Computed values

compound  system  theory  remark  result
wurtzite Al0.67Sc0.33N with carbon and oxygen impurities occupying 4.17% and 4.17% of the anion sublattice, respectively  stress-free, one quasi-random Al32Sc16C2N44O2 cell  r2SCAN  the same calculation in r2SCAN+rVV10 missed its lab check  electromechanical coupling kt² 19.1 %
Si(100)-(2×1):F with one F on each dimer atom  etch step F2(g) → F (on a further Si) + F (on its neighbour Ge and a further Si), with the surface's Ge-Si parted (the first reaction of F2 near the Si-Ge back bond of (*Ge)(*Si)SiF2; once the site has reacted with 1 F2; Ge in place of one of the site's Si neighbours), 1.18 nm² cell  RPBE//r2SCAN+rVV10  r2SCAN+rVV10 missed its lab check on barriers; another bond may react more easily; the saddle may be that of another motion  activation barrier (from the adsorbed state) 0.06 eV; transition-state energy (relative to the separated reactants) 0.24 eV; reverse barrier 5.01 eV; overall barrier (largest rise from any state to a later one) 0.24 eV